Computed values

pristine Mo(110), surface Mo atom (bonded to 10 Mo, and to N of the adsorbate; 0.1 Å above the adsorbate-free surface's top heavy atom) beside intact adsorbed pyrrole, adsorbate coverage of 0.89 per nm²; PBEsol ΔSCF on r²SCAN+rVV10 geometries (remark: its lab check passed, but had no case like this); E_B(Mo 3d5/2) (E_F = 0, calibrated to one experimental line) 227.88 eV; molybdenum 3d5/2 core-electron binding energy shift (ΔCEBE) from the same level in the substrate -0.01 eV